First-principles data

At the r²SCAN molecular dynamics level, one impact of a neutral 25 eV Ar atom on TiN(111), with a full layer of O in the places of the next N (incident along the normal, on a line that passes 0.46 Å from O 0.9 Å above the top and 1.34 Å from Ti at the top, slab at 0 K) (remark: one trajectory, not a mean) shows a max. recoil energy (target O atoms) of 9.35 eV.